compound  symmetry  theory  remark  ΔH$_f$ [eV per atom]
AgAlIn$_4$Se$_8$  #111  LDA  -  -0.52
Mn2Ga2S5  P-3m1  LDA  not the ground state; doubtful: it includes the strain energy of another functional's geometry  -0.53
Al$_4$GeLa$_2$SiZn$_2$  #38  optB88-vdW  -  -0.47
Cu$_3$Se$_2$TaTe$_2$  #35  r²SCAN  -  -0.47
Cd3SeTe2  P3m1  OFR2  -  -0.53
C$_2$Ge$_3$Pb$_3$  #8  GGA-PBEsol  -  0.71
Pb$_2$Se$_3$Sn$_2$Te  #47  r²SCAN  -  -0.49
NbTa$_2$V$_3$  #166  r²SCAN  -  -0.05
Na$_2$Rh  #225  PET-OMat-S (machine-learned potential)  -  0.75
Cd$_5$HgS$_4$Te$_2$  #146  r²SCAN  -  -0.60
monoclinic Ba2Cu2STeSe  Cm, No. 8  GGA-PBEsol  -  -1.18
GaNaO$_4$Zn$_2$  #121  MACE-MPA-0 (machine-learned potential)  -  -1.76